DFT results

ScSi (Cmcm, #63), oxygen interstitial paired with a vacant scandium site, in a hole beside the vacant site / RPBE (remark: not checked against measurements) / formation energy above that of the most favorable O site, at the Sc-rich extreme where the formation energy of a native defect falls to zero 5.32 eV / formation energy above that of the most favorable O site, at the Si-rich extreme where the formation energy of a native defect falls to zero 0.72 eV / ΔE$_f$ relative to the most stable O site (midpoint chemical potentials) 2.35 eV